Within PET-MAD-S 1.6 (machine-learned potential), Cs3NaTe in Pm-3m is found to have a K_0 of 8 GPa.

Ba3SrMg4 in Im-3m was studied in HSE, where its K_0 equals 17 GPa.

orthorhombic B2CuTi2 in Cmmm was studied in GGA-PBEsol, where its K_0 equals 200 GPa.

Within PET-MAD-S 1.6 (machine-learned potential), Cs2LiInF6 in P-3m1 is found to have a K_0 of 26 GPa.

Within HSE, tetragonal Al2CuSc3 in P4/mmm is found to have a K_0 of 83 GPa.

Within MACE-MPA-0 (machine-learned potential), orthorhombic B4Co5NiSc2 in Cmmm is found to have a K_0 of 220 GPa.

Within MACE-MPA-0 (machine-learned potential), cubic IK2O6Y in Fm-3m is found to have a K_0 of 110 GPa.

monoclinic Br5I3V4 in Cm was studied in MACE-MPA-0+D3(BJ) (machine-learned potential) (remark: not the ground state), where its K_0 equals 14 GPa.

trigonal AgCsF6Se in P312 was studied in GGA-PBEsol, where its K_0 equals 21 GPa.

Within PET-OMAD-S (machine-learned potential), hexagonal BeNaP in P-6m2 is found to have a K_0 of 51 GPa.

Within HSE, orthorhombic CuRhTa4 in Cmmm is found to have a K_0 of 219 GPa.

Within PET-OMAD-S (machine-learned potential), Sc2HfCdC in P4/mmm is found to have a K_0 of 109 GPa.

Within r²SCAN, hexagonal GeLa2SnZn2 in P-6m2 is found to have a K_0 of 71 GPa.

orthorhombic In5P3S3 in Pmm2 was studied in GGA-PBEsol, where its K_0 equals 37 GPa.

Within GGA-PBEsol, tetragonal CdSb4Si2Zn in I-4 is found to have a K_0 of 54 GPa.

Within r²SCAN, InGaAl2Sb4 in P-4m2 is found to have a K_0 of 50 GPa.

Within GGA-PBEsol, tetragonal BrCl5Cs2Si in I4mm is found to have a K_0 of 11 GPa.

ScPtP in P-6m2 was studied in GGA-PBEsol, where its K_0 equals 145 GPa.

hexagonal AuCaSb in P6_3mc was studied in HSE, where its K_0 equals 46 GPa.

Within GGA-PBEsol, orthorhombic B2CoMn2 in Cmmm is found to have a K_0 of 234 GPa.

Ba2PdCu in R3m was studied in MACE-MPA-0 (machine-learned potential), where its K_0 equals 12 GPa.

Within GGA-PBEsol, monoclinic F4GdO4Y3 in Cm is found to have a K_0 of 142 GPa.

Within GGA-PBEsol, cubic AsLiZn in F-43m (on the lattice of LiZnP) is found to have a K_0 of 98 GPa.

Ti2WAl in P4/mmm was studied in PET-OMat-S (machine-learned potential), where its K_0 equals 139 GPa.